Calculated properties

r²SCAN+U run on orthorhombic PtCuLa4Ba2O10 (Cmmm) (remark: the magnetic order is undecided) finished: magnetization M = 0.06 μB/atom
r²SCAN run on cubic ordered Ba0.75Sr0.25O (Pm-3m) finished: magnetization M = 0.00 μB/atom
r²SCAN run on hexagonal Ba5As3 (P63/mcm) (remark: the magnetic order is undecided) finished: magnetization M = 0.12 μB/atom
r²SCAN run on stannite-type GaZn2CuSe4 finished: magnetization M = 0.00 μB/atom